{"compound": "PaY3Na3S8", "space_group": "R-3m", "method": "r²SCAN", "Pa–S nearest-neighbor distance [Å]": 2.73, "Y–S nearest-neighbor distance [Å]": 2.75, "Na–S nearest-neighbor distance [Å]": 2.94}
{"compound": "Zn4AuCuNi2", "space_group": "R-3m", "method": "r²SCAN", "Cu–Zn nearest-neighbor distance [Å]": 2.45, "Ni–Zn nearest-neighbor distance [Å]": 2.49, "Au–Zn nearest-neighbor distance [Å]": 2.59}
{"compound": "Ti2TeS2", "space_group": "P21/m", "method": "r²SCAN", "Ti–S nearest-neighbor distance [Å]": 2.41, "Ti–Te nearest-neighbor distance [Å]": 2.73}
{"compound": "Nb4WIr5", "space_group": "P4/mmm", "method": "r²SCAN", "W–Ir nearest-neighbor distance [Å]": 2.74, "Nb–Ir nearest-neighbor distance [Å]": 2.79}
{"compound": "Fe2Sb3Se", "space_group": "Pm", "method": "r²SCAN", "Fe–Se nearest-neighbor distance [Å]": 2.44, "Fe–Sb nearest-neighbor distance [Å]": 2.54}
{"compound": "PdZrSi", "space_group": "Pnma", "method": "r²SCAN", "Pd–Si nearest-neighbor distance [Å]": 2.48, "Zr–Si nearest-neighbor distance [Å]": 2.76}
{"compound": "In2Pd4Sc3", "space_group": "P-3m1", "method": "r²SCAN", "Sc–Pd nearest-neighbor distance [Å]": 2.74, "Pd–In nearest-neighbor distance [Å]": 2.78}
{"compound": "Ca2MgGa3Al4", "space_group": "P-4m2", "method": "r²SCAN", "Ga–Al nearest-neighbor distance [Å]": 2.49, "Mg–Al nearest-neighbor distance [Å]": 2.69, "Ca–Ga nearest-neighbor distance [Å]": 3.26}
{"compound": "Au2CaSr4O8", "space_group": "I4/mmm", "method": "r²SCAN", "Au–O nearest-neighbor distance [Å]": 2.03, "Sr–O nearest-neighbor distance [Å]": 2.53, "Ca–O nearest-neighbor distance [Å]": 2.58}
{"compound": "AmK2Cl6", "space_group": "P21/c", "method": "r²SCAN+rVV10", "Am–Cl nearest-neighbor distance [Å]": 2.57, "K–Cl nearest-neighbor distance [Å]": 3.16}
{"compound": "CaLaRh2In4", "space_group": "Amm2", "method": "r²SCAN", "La–Rh nearest-neighbor distance [Å]": 2.69, "Rh–In nearest-neighbor distance [Å]": 2.74, "Ca–Rh nearest-neighbor distance [Å]": 2.82}
{"compound": "ScPd7Ge2", "space_group": "I4/mmm", "method": "r²SCAN", "Pd–Ge nearest-neighbor distance [Å]": 2.48, "nearest-neighbour spacing d(Pd–Pd) [Å]": 2.83, "Sc–Pd nearest-neighbor distance [Å]": 2.83}
{"compound": "Mo4FeMg3Sr8O24", "space_group": "C2/m", "method": "r²SCAN+U", "Mo–O nearest-neighbor distance [Å]": 1.91, "Fe–O nearest-neighbor distance [Å]": 2.05, "Mg–O nearest-neighbor distance [Å]": 2.05, "Sr–O nearest-neighbor distance [Å]": 2.59}
{"compound": "Cu5BaAs3", "space_group": "Cmcm", "method": "r²SCAN", "Cu–As nearest-neighbor distance [Å]": 2.43, "nearest-neighbour spacing d(Cu–Cu) [Å]": 2.45, "Ba–As nearest-neighbor distance [Å]": 3.30}
{"compound": "AgPbCuO4", "space_group": "Imma", "method": "r²SCAN", "Cu–O nearest-neighbor distance [Å]": 1.88, "Pb–O nearest-neighbor distance [Å]": 2.15, "Ag–O nearest-neighbor distance [Å]": 2.24}
{"compound": "Pd5Au6Bi", "space_group": "Immm", "method": "r²SCAN", "Pd–Au nearest-neighbor distance [Å]": 2.77, "Pd–Bi nearest-neighbor distance [Å]": 2.81}